Q: What does r2SCAN+rVV10 give for SnVSe$_{4}$ in C2/m?
A: The ρλ along the worst axis is 121 ×10⁻¹⁶ Ω m².

Task: estimate the DFT-r2SCAN result for Ba$_{3}$Mg$_{7}$In$_{2}$ in P2/m.
Answer: ρλ along the worst axis 41.7 ×10⁻¹⁶ Ω m²

Q: What does DFT-r2SCAN give for CaCo$_{3}$As$_{2}$ in C2/m?
A: The ρλ along the worst axis is 43.9 ×10⁻¹⁶ Ω m² and the transport spin polarisation is 83 %.

Q: What does DFT-r2SCAN give for LaYMg$_{2}$Au$_{4}$ in R$\bar{3}$m?
A: The ρλ along the worst axis is 19.8 ×10⁻¹⁶ Ω m².

Q: What does DFT-r2SCAN give for Sr$_{2}$Ni$_{4}$SnGe$_{3}$ in P$\bar{4}$m2?
A: The ρλ along the worst axis is 32.6 ×10⁻¹⁶ Ω m².

Task: estimate the DFT-r2SCAN result for Fe$_{5}$Ni$_{2}$ in I4/mmm.
Answer: ρλ along the worst axis 14.5 ×10⁻¹⁶ Ω m² and transport spin polarisation 72 %

Task: estimate the DFT-r2SCAN result for La2Pt2Ge in Immm.
Answer: ρλ along the worst axis 36.7 ×10⁻¹⁶ Ω m²

Q: What does DFT-r2SCAN give for LaTc$_{2}$Al$_{2}$B in P4/mmm?
A: The ρλ along the worst axis is 24.6 ×10⁻¹⁶ Ω m² and the transport spin polarisation is -9 %.

Q: What does DFT-r2SCAN give for Ba$_{6}$Ga$_{5}$ in Immm?
A: The ρλ along the worst axis is 118 ×10⁻¹⁶ Ω m² and the transport spin polarisation is -65 %.

Task: estimate the DFT-r2SCAN result for Sc$_{2}$RhGa$_{3}$ in Fmmm.
Answer: ρλ along the worst axis 30.4 ×10⁻¹⁶ Ω m²

Q: What does DFT-r2SCAN give for Y$_{2}$CrAlC in P4/mmm?
A: The ρλ along the worst axis is 47.2 ×10⁻¹⁶ Ω m².

Q: What does DFT-r2SCAN give for Mg$_{2}$Ru$_{2}$SnGe in P4mm?
A: The ρλ along the worst axis is 137 ×10⁻¹⁶ Ω m².

Q: What does DFT-r2SCAN give for La$_{5}$Cu$_{2}$Ga$_{3}$Al$_{15}$ in I4mm?
A: The ρλ along the worst axis is 34.0 ×10⁻¹⁶ Ω m².

Q: What does DFT-r2SCAN give for Cu$_{2}$InSi in P2$_{1}$/m?
A: The ρλ along the worst axis is 13.8 ×10⁻¹⁶ Ω m².

Task: estimate the DFT-r2SCAN result for Fe$_{3}$Pd$_{12}$Zn in P4/mmm.
Answer: ρλ along the worst axis 15.0 ×10⁻¹⁶ Ω m² and transport spin polarisation 51 %

Task: estimate the r2SCAN+rVV10 result for Sr$_{4}$Ge$_{2}$Bi$_{5}$ in P2/m.
Answer: ρλ along the worst axis 23.5 ×10⁻¹⁶ Ω m²